Q: What does optB88-vdW//rev-vdW-DF2 give for the reaction HCHO* → CH2* + O* on Al-terminated Al3Ti(110) (remark: the same calculation in rev-vdW-DF2 missed its lab check)?
A: The Ea from the adsorbed reactant is 0.43 eV and the transition-state energy relative to the gas-phase reactant is -1.27 eV.

Q: What does LDA on r2SCAN+rVV10 geometries give for an unsupported (110) nanosheet comprising 8 cationic layers of orthorhombic Pca21-HfO2 (polar c axis, coverage of 1 HF per 36 Å² on each face) (remark: not checked against measurements)?
A: The surface energy (mean of both faces, relative to the crystal and free HF at 0 K) is 0.59 J/m^2, the energy with respect to the bulk monoclinic (P21/c) phase and isolated HF at 0 K is 216.5 meV per cation, the relative energy of the parent bulk polymorph, referenced to bulk monoclinic P21/c is 48.6 meV per cation and the mean HF uptake energy per molecule, relative to the adsorbate-free film (negative if downhill) is -2.922 eV.

Q: What does HSE06 on r2SCAN geometries give for an O atom (bonded to 1 In and 2 Ga; 3.64 Å from the defect) at interstitial H (charge -1; as a hydroxyl; nearest metals Ga at 2.2 Å, Ga at 2.3 Å, Ga at 2.6 Å, Zn at 2.7 Å and Ga at 2.8 Å) in a-InGaZnO4 (cooling rate 270 K/ps) (remark: such values missed their lab check; a learned potential made the glass; metals trap two of the electrons, and in HSE06 such forms are almost never as stable as charge +1; includes a lasting rearrangement of the glass)?
A: The ¹⁷O quadrupolar coupling constant C_Q is 5.55 MHz.

Task: estimate the HSE result for adsorbed Ni atom (Ni_ad) on free-standing monolayer 1T-ZrS2 (remark: such sites, shapes and spins missed their lab check).
Answer: net magnetic moment from spin at q = +2 2 μ_B, dNN(Ni–S), q = +2 2.24 Å, height of the Ni atom above the outermost atomic plane (q = +2) 1.01 Å, Bader charge of Ni for the defect in charge state +2 0.91 e, net magnetic moment from spin at q = +1 1 μ_B and dNN(Ni–S), q = +1 2.22 Å

Task: estimate the r2SCAN-D4/SMD//B3LYP-D4 result for the aqueous cleavage of the Ge-Si bond of Ge(OSiH3)2(SiH3)-SiH3 (a cluster model of SiGe under its native oxide) by water (direct pathway with no adduct intermediate, in pure water, 3 extra water molecules treated explicitly) (remark: this method missed its lab check; ωB97M-V's barriers for Ge and SiGe are far above those from measured etch rates).
Answer: Gibbs free energy of activation ΔG‡ at 25 °C for the greatest climb from the reactants or any previously reached minimum 149.2 kJ mol⁻¹ and log10(k_Eyring/s⁻¹) per bond at 25 °C in pure water -13.3

Q: What does transition-state theory on r2SCAN+rVV10 give for the reaction HexSH → C6H13* + S* + H* (in which further bonds part too; HexSH = hexanethiol) on bare Mo(110) slab (1.12 nm² supercell, gas pressure 10 Pa) (remark: this method missed its lab check on sticking probabilities; crowded by its periodic images; other bonds change too; with estimated vibrations)?
A: The log10(r_net / s⁻¹) per site at 150 °C, competing reactions neglected is 3.6, the log10(r_net / s⁻¹) per site at 250 °C, competing reactions neglected is 4.3, the log10(r_net / s⁻¹) per site at 350 °C, competing reactions neglected is 4.3 and the log10(r_net / s⁻¹) per site at 450 °C, competing reactions neglected is 4.3.

Q: What does r2SCAN+rVV10 give for the etch step *RuCl + *Cl → RuCl2(g) (the Ru is an adatom, and takes Cl from the terrace) on Ru(0001) with 1.0 Cl per nm² on its terrace (1.01 nm² cell) (remark: not checked against measurements; a higher saddle may lie on the way; the open-shell product is less sure)?
A: The effective activation energy Ea,eff (largest uphill climb from any state to a later one, desorption included) is 5.22 eV.

Q: What does r2SCAN+rVV10 give for the band of the O-H stretch of hydrogen-bonded OH bonded to Si (one mode per cell) at the reacting site before the step O-H* + O-MoCl4* → (O)2MoCl3* + HCl (earlier: MoCl5 binds at O-H and loses Cl as HCl) on amorphous SiO2 surface with 4.1 OH groups per nm² (cell covering 1.5 square nanometres) (remark: such values missed their lab check in r2SCAN+rVV10; one small patch, and a learned potential made the glass; rough for a hydrogen-bonded group)?
A: The anharmonic vibrational frequency in the Morse approximation is 3485 cm^-1.

Q: What does transition-state theory on RPBE give for a single P adatom on Co(0001) (remark: the same calculation in r2SCAN+rVV10 missed its lab check on barriers)?
A: The hopping rate per path in the easiest direction at 25 °C is 2e+10 s⁻¹, the hopping rate per path in the easiest direction at 100 °C is 5.9e+10 s⁻¹ and the hopping rate per path in the easiest direction at 250 °C is 2e+11 s⁻¹.

Q: What does HSE06 (relaxed in HSE06) give for a substitutional nitrogen impurity (N_O) in an amorphous oxide of Ga and Zn in the atomic ratio 1:2 (fourfold O site in the pristine host with Ga at 1.89 Å and Zn at 1.96, 2.01 and 2.02 Å, EF = EC, ½N2 and ½O2 as references) (remark: a learned potential made the glass; not checked against measurements, and a related check on crystals missed; one site in one model)?
A: The formation energy of the defect in the +1 charge state is 5.48 eV, the formation energy of the defect in the 0 charge state is 4.73 eV and the formation energy of the defect in the -1 charge state is 3.76 eV.

Q: What does HSE06 on HSE06+D3(BJ) geometries give for an Al atom (bonded to 5 O at 1.77 to 2.01 Å; 4.8 Å into the amorphous Al2O3 from the interface) in a stack of a-Al2O3 on monolayer MoS2 (remark: one small model of the interface)?
A: The net charge on Al from ground-state IAO population analysis is 1.34 e.

Task: estimate the rev-vdW-DF2 result for Rh(CO)2 adsorbed on Rh(211) (remark: this method missed its lab check).
Answer: formation energy referenced to solid Rh and gas-phase CH4, H2O and H2 1.72 eV